Calculated properties

AgLi3 (Fm-3m), V_Ag×, 32 atoms/cell | r²SCAN | mean outward shift of the defect site's first shell of neighbours -0.040 Å | largest shift of a host atom 0.179 Å
Rh2CuN2Cl2 (R3m), Cu_Rh× (site 2 of 2), 28 atoms/cell | GGA-PBEsol | mean outward shift of the defect site's first shell of neighbours 0.127 Å | largest shift of a host atom 0.128 Å
Pb4AuPd3Na4 (C222), V_Na×, 24 atoms/cell | GGA-PBEsol | mean outward shift of the defect site's first shell of neighbours -0.071 Å | largest shift of a host atom 0.653 Å
InGaN2 (P-4m2), neutral Ga vacancy, under -0.5% of biaxial strain in the (001) plane (on the ordered crystal's own axes), 32-atom cell | GGA-PBEsol | mean outward shift of the defect site's first shell of neighbours 0.319 Å | largest shift of a host atom 0.321 Å
MnP-type FeP (Pnma), neutral Fe vacancy, 32-atom cell | GGA-PBEsol | mean outward shift of the defect site's first shell of neighbours -0.029 Å | largest shift of a host atom 0.088 Å
ZrTiN (Pmn21), neutral Ti vacancy, 24-atom cell | r²SCAN | mean outward shift of the defect site's first shell of neighbours 0.081 Å | largest shift of a host atom 0.155 Å
MgZn3O4 (P3m1), neutral O vacancy (site 2 of 4), 32-atom cell | GGA-PBEsol | mean outward shift of the defect site's first shell of neighbours -0.102 Å | largest shift of a host atom 0.156 Å
tetradymite-type Sb2SeTe2 (R-3m), neutral Se vacancy, under +2% of biaxial strain in the (0001) plane, 35-atom cell | PBE+D3(BJ) | mean outward shift of the defect site's first shell of neighbours -0.088 Å | largest shift of a host atom 0.089 Å
CoSi2 (R-3m), Si_Co×, biaxial ε_∥ = -2.25% on (111), 24 atoms/cell | GGA-PBEsol | mean outward shift of the defect site's first shell of neighbours 0.136 Å | largest shift of a host atom 0.144 Å
Cd3ZnS4 (Cm), V_S× (site 1 of 4), 32 atoms/cell | r²SCAN | mean outward shift of the defect site's first shell of neighbours -0.051 Å | largest shift of a host atom 0.698 Å
Zn3CdMg2O6 (P3m1), V_O× (site 4 of 6), 36 atoms/cell | GGA-PBE | mean outward shift of the defect site's first shell of neighbours -0.188 Å | largest shift of a host atom 0.311 Å
AlGaScN3 (P3m1), V_Al× (site 2 of 2), 36 atoms/cell | GGA-PBE (remark: doubtful: a reported test of magnetic order or of stability may not show what is said of it) | mean outward shift of the defect site's first shell of neighbours 1.307 Å | largest shift of a host atom 1.637 Å
Ge3Si3C2 (P3m1), Si_Ge× (next to 1 Ge and 3 Si), 32 atoms/cell | r²SCAN | mean outward shift of the defect site's first shell of neighbours -0.028 Å | largest shift of a host atom 0.031 Å
PtZrSi2 (Pmc2_1), V_Zr×, 32 atoms/cell | GGA-PBEsol | mean outward shift of the defect site's first shell of neighbours -0.071 Å | largest shift of a host atom 0.317 Å
phenacite-type Ge3N4, V_N× (site 1 of 2), 28 atoms/cell | GGA-PBE | mean outward shift of the defect site's first shell of neighbours -0.101 Å | largest shift of a host atom 0.102 Å
CdP2 (Pna2_1), V_Cd×, 24 atoms/cell | r²SCAN | mean outward shift of the defect site's first shell of neighbours -0.058 Å | largest shift of a host atom 0.176 Å
HfTiSe2Te2 (P3m1), neutral Te-on-Se antisite (next to 3 Ti), 24-atom cell | r2SCAN+D3(BJ) | mean outward shift of the defect site's first shell of neighbours 0.078 Å | largest shift of a host atom 0.079 Å
Sn3ZnO4 (Pmm2), neutral Sn vacancy (site 1 of 2), 32-atom cell | PBE+D3(BJ) | mean outward shift of the defect site's first shell of neighbours 0.189 Å | largest shift of a host atom 0.795 Å
Ga3InSe4 (P3m1), V_Se× (site 2 of 4), 32 atoms/cell | PBE+D3(BJ) | mean outward shift of the defect site's first shell of neighbours -0.156 Å | largest shift of a host atom 0.161 Å
CdMg3Te4 (P-43m), Cd_Mg×, 32 atoms/cell | GGA-PBE | mean outward shift of the defect site's first shell of neighbours 0.045 Å | largest shift of a host atom 0.045 Å
epsilon-Fe2N-type W2C, V_W×, 27 atoms/cell | r²SCAN | mean outward shift of the defect site's first shell of neighbours -0.054 Å | largest shift of a host atom 0.120 Å
MgZnSn2O6 (R3), neutral Mg-on-Zn antisite, 40-atom cell | GGA-PBE (remark: doubtful: the result may have an error that comes from the set-up or the analysis) | mean outward shift of the defect site's first shell of neighbours -0.016 Å
B2NP (R3m), neutral P vacancy, 52-atom cell | r²SCAN | mean outward shift of the defect site's first shell of neighbours -0.215 Å | largest shift of a host atom 0.384 Å
Ge2SiC (P-4m2), Si_C×, 32 atoms/cell | r²SCAN | mean outward shift of the defect site's first shell of neighbours 0.291 Å | largest shift of a host atom 0.295 Å
ZnSiO3 (Cm), V_Si× (4-fold site), 30 atoms/cell | GGA-PBEsol | mean outward shift of the defect site's first shell of neighbours 0.377 Å | largest shift of a host atom 0.641 Å
Fe4Co3Pd (Im-3m), neutral Co-on-Pd antisite, 32-atom cell | LDA | mean outward shift of the defect site's first shell of neighbours -0.084 Å | largest shift of a host atom 0.084 Å
BaSrNb2O6 (P4/mmm), neutral O vacancy (site 2 of 3), 30-atom cell | GGA-PBEsol | mean outward shift of the defect site's first shell of neighbours -0.048 Å | largest shift of a host atom 0.089 Å
gamma-GaSe, Ga_Se× (site 1 of 2), 52 atoms/cell | PBE+D3(BJ) | mean outward shift of the defect site's first shell of neighbours 0.088 Å | largest shift of a host atom 0.172 Å
PbGe2SeTe2 (P3m1), neutral Ge-on-Pb antisite, 24-atom cell | r²SCAN | mean outward shift of the defect site's first shell of neighbours -0.200 Å | largest shift of a host atom 0.203 Å
Mo3NbS4Se4 (Pm), V_S× (site 1 of 4), 24 atoms/cell | r2SCAN+D3(BJ) | mean outward shift of the defect site's first shell of neighbours -0.093 Å | largest shift of a host atom 0.114 Å
Ge2Si3 (Imm2), V_Si× (site 5 of 6), 30 atoms/cell | GGA-PBEsol | mean outward shift of the defect site's first shell of neighbours -0.234 Å | largest shift of a host atom 0.248 Å
WNbSe2Te2 (P3m1), Se_W×, 24 atoms/cell | rev-vdW-DF2 | mean outward shift of the defect site's first shell of neighbours 0.171 Å | largest shift of a host atom 0.248 Å